{"compound": "bare Ru(0001)", "system": "reaction Ru(PhEt)(Et-chd) → Ru(PhEt)* + Et-chd* (Ru(PhEt)(Et-chd) = (1-ethyl-1,4-cyclohexadiene)(ethylbenzene)ruthenium) at a full inhibitor layer of trimethoxy(propyl)silane (bound by Si(nPr)(OMe)3 → SiC6H15O3* + ½ H2; 1.9 per nm²), 1.57 nm² cell, gas at 10 Pa", "method": "transition-state theory on r²SCAN+rVV10", "remark": "not checked against measurements; a higher saddle may lie on the way; a spectator ligand has slipped on or left its metal; from a constrained structure, not a true saddle; the inhibitors move aside, over an unknown barrier; with estimated vibrations", "log10(k_−1/s⁻¹) for the reverse step at 250 °C": -1.2}
{"compound": "pristine TiN(100)", "system": "reaction MoCp2H2 → MoH2(C5H5)* + C5H5* (MoCp2H2 = bis(cyclopentadienyl)dihydridomolybdenum), 1.16 nm² supercell, gas pressure 10 Pa", "method": "transition-state theory on r²SCAN+rVV10", "remark": "this method missed its lab check on sticking probabilities; a higher saddle may lie on the way; crowded by its periodic images", "log10(k_−1/s⁻¹) for the reverse step at 250 °C": 10.4}
{"compound": "clean platinum (111) surface", "system": "reaction [C2H3O2]* + MoCl5 → Cl* + [C2H3O2]MoCl4* at a full inhibitor layer of acetic acid (bound by AcOH → C2H3O2* + ½ H2; 7.2 per nm²), less one molecule per cell,, 1.67 nm² supercell, gas pressure 10 Pa", "method": "transition-state theory on r²SCAN+rVV10", "remark": "not checked against measurements; a product has no bond to the surface, and might desorb; each molecule is taken to wait as the bound ion; with estimated vibrations", "log10(k_−1/s⁻¹) for the reverse step at 400 °C": 3.4}
{"compound": "clean molybdenum (110) surface", "system": "reaction C5H13O2Si* + H2O → C5H14O2Si + OH* at a full inhibitor layer of trimethoxy(propyl)silane (bound by Si(nPr)(OMe)3 → SiC5H13O2* + CH2O* + ½ H2; 2.0 per nm²), 1.54 nm² supercell, gas pressure 10 Pa", "method": "transition-state theory on rev-vdW-DF2//r²SCAN+rVV10", "remark": "r2SCAN+rVV10 missed its lab check on layers' densities and losses; other bonds change too; the saddle may be that of another motion", "log10(k_−1/s⁻¹) for the reverse step at 250 °C": 7.5}
{"compound": "clean tungsten (110) surface", "system": "reaction HfCl4 → HfCl3* + Cl* at a full inhibitor layer of butyl(dimethylamino)dimethylsilane (bound by SiMe2(nBu)(NMe2) → SiC8H20N* + ½ H2; 2.0 per nm²), 1.48 nm² supercell, gas pressure 10 Pa", "method": "transition-state theory on rev-vdW-DF2//r²SCAN+rVV10", "remark": "not checked against measurements; from a constrained structure, not a true saddle; the inhibitors move aside, over an unknown barrier; the top may be a constrained point on the way into the layer; with estimated vibrations", "log10(k_−1/s⁻¹) for the reverse step at 250 °C": 4.6, "log10(forward TOF / s⁻¹) at 250 °C, without the back reaction": 3.2}
{"compound": "a-HfO2 with a surface OH coverage of 6.7 per nm²", "system": "reaction O-H* + Hf(NMe2)4 → O-Hf(NMe2)3* + HNMe2 (Hf(NMe2)4 = tetrakis(dimethylamido)hafnium) at a full inhibitor layer of methanethiol (bound by MeSH + OH* → CH3S* + H2O; 3.3 per nm²), 1.19 nm² supercell, gas pressure 10 Pa", "method": "transition-state theory on r²SCAN+rVV10", "remark": "not checked against measurements; from a constrained structure, not a true saddle; one patch of a glass that a learned potential made; with estimated vibrations", "log10(k_−1/s⁻¹) for the reverse step at 250 °C": 12.0, "log10 of the reaction probability at 250 °C": 0.0}
{"compound": "amorphous SiO2 with 4.1 OH per nm², carrying the product of O-H* + Mo(PhEt)2 → O-Mo(PhEt)(PhEt·H)*", "system": "reaction Mo(PhEt)(PhEt·H)* + H2 → MoH(PhEt)(PhEt·H)* + H* (with that H on an atom that held the fragment), 1.45 nm² supercell, gas pressure 10 Pa", "method": "transition-state theory on HSE06-D3(BJ)//r²SCAN+rVV10", "remark": "not checked against measurements; a lower path may exist; a product has no bond to the surface, and might desorb; a structure isn't fully relaxed; one patch of a glass that a learned potential made; other bonds change too; the precursor's own reaction is doubtful; the saddle covers only part of the step; the slab has a lower form", "log10(k_−1/s⁻¹) for the reverse step at 250 °C": 2.6}
{"compound": "model native oxide of Cu: Cu2O(100), bridging OH coverage 5.6 per nm²", "system": "reaction O-H* + HfCpCl3 → O-Hf(C5H5)Cl2* + HCl (HfCpCl3 = trichloro(cyclopentadienyl)hafnium), 1.43 nm² supercell, gas pressure 10 Pa", "method": "transition-state theory on optB88-vdW//r²SCAN+rVV10", "remark": "r2SCAN+rVV10 missed its lab check on sticking probabilities", "log10(k_−1/s⁻¹) for the reverse step at 250 °C": 9.2, "log10 of the reaction probability at 250 °C": -0.2}
{"compound": "amorphous Al2O3 with 7.2 OH per nm²", "system": "reaction [C6H13S]* + MoCl5 → Cl* + [C6H13S]MoCl4 at a full inhibitor layer of hexanethiol (bound by HexSH + OH* → C6H13S* + H2O; 4.5 per nm²), less one molecule per cell,, 1.11 nm² cell, gas at 10 Pa", "method": "transition-state theory on HSE06-D3(BJ)//r²SCAN+rVV10", "remark": "not checked against measurements; a higher saddle may lie on the way; from a constrained structure, not a true saddle; in the adsorbed product the ligand only bridges to the surface; one patch of a glass that a learned potential made; the products lie above the transition state; the slab has a lower form; the top may be a constrained point on the way into the layer; with estimated vibrations", "log10(k_−1/s⁻¹) for the reverse step at 400 °C": 4.4}
{"compound": "amorphous Si3N4, surface groups: 4.3 NH2/nm² + 4.3 NH/nm²", "system": "reaction N-H* + Mo(NMe2)4 → N-Mo(NMe2)3* + HNMe2 (Mo(NMe2)4 = tetrakis(dimethylamido)molybdenum), 1.16 nm² supercell, gas pressure 10 Pa", "method": "transition-state theory on HSE06-D3(BJ)//r²SCAN+rVV10", "remark": "r2SCAN+rVV10 missed its lab check on sticking probabilities; a structure isn't fully relaxed; its edge-sharing tetrahedra may be unusually reactive; one patch of a glass that a learned potential made; the slab has a lower form", "log10(k_−1/s⁻¹) for the reverse step at 250 °C": 12.1}
{"compound": "clean copper (111) surface", "system": "reaction HfI4 → HfI3* + I* at a full inhibitor layer of butanethiol (bound by BuSH → C4H9S* + ½ H2; 6.1 per nm²), 1.48 nm² supercell, gas pressure 10 Pa", "method": "transition-state theory on rev-vdW-DF2//r²SCAN+rVV10", "remark": "not checked against measurements; a higher saddle may lie on the way; a product has no bond to the surface, and might desorb; an inhibitor lifts off the surface, over an unknown barrier; an unconfirmed saddle; includes a rearrangement of the surface; the inhibitors move aside, over an unknown barrier; with estimated vibrations", "log10(k_−1/s⁻¹) for the reverse step at 250 °C": -6.8}